First-principles data

TaCr2 in Fd-3m
functional: r2SCAN
lattice constant a: 6.883 angstrom
mass density: 11.61 g/cc
mean nearest-neighbour distance: 2.573 angstrom
average distance from Cr to its 6 nearest neighbors: 2.433 angstrom
experiment: a = 6.961 Å (C15 Cu2Mg type, low-temperature phase); TaCr2 (C14, P63/mmc): density = 11.2 g/cm³

CsCl-type AlCo
functional: PBEsol
lattice constant a: 2.823 angstrom
mass density: 6.344 g/cc
mean nearest-neighbour distance: 2.444 angstrom
average distance from Co to its 8 nearest neighbors: 2.444 angstrom
experiment: a = 2.864 Å (β, CsCl type), density = 6.14 g/cm³ (B2, from lattice parameters)

Ag2Ba2In in Immm, no. 71
functional: r2SCAN
lattice constant a: 4.944 angstrom
lattice parameter b: 6.329 angstrom
lattice parameter c: 10.08 angstrom
mass density: 6.371 g/cc
mean nearest-neighbour distance: 3.162 angstrom
average distance from Ag to its 10 nearest neighbors: 3.331 angstrom

CoRhW2 in P4/mmm, no. 123
functional: r2SCAN
lattice constant a: 2.696 angstrom
lattice parameter c: 7.567 angstrom
mass density: 15.99 g/cc
mean nearest-neighbour distance: 2.640 angstrom
average distance from W to its 12 nearest neighbors: 2.690 angstrom